Formula & Case & Method & Remark & Energy change on moving Al from the slab center to the given site (negative if downhill) [eV per Al] \\
\hline
a free-standing (100) film of 6 cation layers cut from polar orthorhombic (Pca21) HfO2 & polar axis c, 1×2 cell, bare, doped with 2 Al for Hf and 1 O vacancy per 51 Å² cell, dopants in the second cation layer & LDA on r2SCAN+rVV10 geometries & the same calculation in r2SCAN+rVV10 missed its lab check; the doped film is only metastable; the doped film is only metastable with the dopants in the middle & -0.483 \\